Within DFT-PBEsol, MoW$_5$Ir$_4$Ni$_2$ (space group No. 8) (-1.2% biaxial strain in the (001) plane) is found to have a volume per atom of 14.1 Å3/atom.
Within DFT-PBEsol, CrCo2PtN (space group P4/mmm) is found to have a volume per atom of 10.7 Å3/atom.